trigonal Ir$_2$Se$_2$BrCl (space group P3m1)
functional: r2SCAN+rVV10
net magnetic moment μ: 0.0 μB/atom

Th2IrCl2 (space group P-3m1)
functional: r2SCAN+rVV10
net magnetic moment μ: 0.0 μB/atom

cubic Na$_2$CrO$_4$ (space group Fd$\bar{3}$m)
functional: PBE+U
net magnetic moment μ: 0.0 μB/atom

I2La2Os (space group R-3m, No. 166)
functional: PBE
net magnetic moment μ: 0.0 μB/atom

cubic NaAgZn$_2$F$_6$ (space group Fm$\bar{3}$m)
functional: r2SCAN
net magnetic moment μ: 0.0 μB/atom

tetragonal Cu$_2$GaSe$_2$Br (space group I$\bar{4}$m2)
functional: r2SCAN+rVV10
net magnetic moment μ: 0.0 μB/atom

rhombohedral GeH$_4$ (space group R$\bar{3}$m)
functional: r2SCAN+rVV10
net magnetic moment μ: 0.0 μB/atom

Li2ZnGe (space group Pmmn)
functional: r2SCAN
net magnetic moment μ: 0.0 μB/atom

hexagonal CsW$_3$O$_9$ (space group P6/mmm)
functional: r2SCAN
net magnetic moment μ: 0.0 μB/atom

tetragonal Ca$_5$Ge$_3$ (space group I4/mcm)
functional: r2SCAN
net magnetic moment μ: 0.0 μB/atom

tetragonal Mn$_5$P$_2$Se$_2$ (space group P$\bar{4}$m2)
functional: r2SCAN
remark: the magnetic order is undecided
net magnetic moment μ: 0.0 μB/atom

orthorhombic TlAg$_5$S$_4$ (space group Cmc2$_1$)
functional: PBE
net magnetic moment μ: 0.0 μB/atom

cubic Cs$_2$AgBiF$_6$ (space group Fm$\bar{3}$m)
functional: r2SCAN
net magnetic moment μ: 0.0 μB/atom

cubic Li$_4$FeH$_6$ (space group Im$\bar{3}$m)
functional: r2SCAN
net magnetic moment μ: 0.0 μB/atom

rhombohedral Y$_3$ScO$_6$ (space group R$\bar{3}$)
functional: PBE
net magnetic moment μ: 0.0 μB/atom

triclinic Ho$_5$CdIO$_{12}$ (space group P1)
functional: PBE
remark: 4f moments left out
net magnetic moment μ: 0.0 μB/atom

trigonal LaCrTeO$_6$ (space group P$\bar{3}$1c)
functional: r2SCAN
net magnetic moment μ: 0.0 μB/atom

tetragonal YPt$_2$Ge$_2$ (space group I4/mmm)
functional: r2SCAN
net magnetic moment μ: 0.0 μB/atom

Ce2Ru5Si4 (space group Fmmm)
functional: r2SCAN
net magnetic moment μ: 0.2 μB/atom

tetragonal RbLaF$_4$ (space group I4$_1$/amd)
functional: r2SCAN
net magnetic moment μ: 0.0 μB/atom

RbTlF4 (space group P21/c)
functional: r2SCAN
net magnetic moment μ: 0.0 μB/atom

triclinic NaH$_2$SO$_4$(HSO$_4$) (space group P1)
functional: r2SCAN+rVV10
net magnetic moment μ: 0.0 μB/atom

rhombohedral MnGeO$_3$ (space group R3c)
functional: r2SCAN+U
net magnetic moment μ: 0.0 μB/atom

monoclinic LiAgO$_2$ (space group C2/m)
functional: r2SCAN+rVV10
net magnetic moment μ: 0.0 μB/atom